Computed values

Formula & Space group & Case & Theory & Remark & Result \\
\hline
gaseous WF5(SH) & - & name: pentafluoro(sulfanyl)tungsten & G0W0@ωB97X-D3(BJ)//ωB97X-D3(BJ) & not checked against measurements & binding energy of occupied level 1, counted from the highest, with levels of like energy grouped 11.1 eV; binding energy of occupied level 2, counted from the highest, with levels of like energy grouped 12.3 eV; binding energy of occupied level 3, counted from the highest, with levels of like energy grouped 14.6 eV; binding energy of occupied level 4, counted from the highest, with levels of like energy grouped 14.9 eV; binding energy of occupied level 5, counted from the highest, with levels of like energy grouped 15.2 eV; binding energy of occupied level 6, counted from the highest, with levels of like energy grouped 15.4 eV \\
bare Ru(0001) & - & Hf atom (bonded to 4 O, and to Ru of the surface) of intact adsorbed Hf(OiPr)4, coverage 0.63 per nm² & r2SCAN+rVV10 & - & minimum Hf–O bond length 1.93 angstrom; maximum bond distance r_max(Hf–O) 2.12 angstrom; adsorbate–surface Hf–Ru bond length 2.57 angstrom; vertical position with respect to the top non-H surface atom prior to adsorption 2.3 angstrom \\
4H-silicon carbide & P6_3mc, No. 186 & magnesium on the silicon site adjacent to oxygen on the carbon site, 4H polytype, charge 0, on the Si site with 4 C at 1.88 to 1.89 Å and the C site with 4 Si at 1.88 to 1.90 Å, atom: C with 3 Si at 1.80 to 1.82 Å and 1 Mg at 2.06 Å, 2.1 Å from the defect & PBEsol ΔSCF on r2SCAN geometries & such values missed their lab check & carbon 1s core-electron binding energy minus its value at the same site in the defect-free lattice -1.17 eV; C 1s core-level binding energy shift relative to the average over C sites in the perfect crystal -1.20 eV \\
SiH3N(CH3)2 adsorbed on the silicon-terminated (112) face of tetragonal MoSi2 already covered with 8.1 chlorine atoms per square nanometer & - & periodic surface cell of 1.24 square nanometres & rev-vdW-DF2 & this method missed its lab check on clean surfaces; the surface itself rearranges; the layer has a lower arrangement that the search missed; may include a further rebuilding of the surface; it binds differently on the clean surface & ΔΔE_ads vs. clean surface (positive = weaker binding) 0.76 eV \\